Computed values

We ran r²SCAN+rVV10 on the band of the rock of CH3 bonded to N (mixed with the bend of OH bonded to Si; umbrella of CH3 bonded to Si; the higher in wavenumber of 2 such; 2 modes per cell) at the reacting site after the step O-H* + SiMe3(NMe2) → O-SiMe2(NMe2)* + CH4 on amorphous SiO2 with 4.1 OH per nm² (1.5 nm² cell) (remark: one small patch, and a learned potential made the glass; noisy force constants; the product may have lower forms) and found that its share of the named motion in the band is 39 %. When the band of the bend of GeH bonded to B, Ge and two Si (2 modes per cell) at the reacting site after the step BH3(g) + H* → BH2* + H2(g) (at a surface Ge atom next to Ge) on H-covered Si(001)-2×1 (2.4 nm² cell) is calculated with r²SCAN+rVV10 (remark: the product may have lower forms), the share of the named motion in the band is 69 %.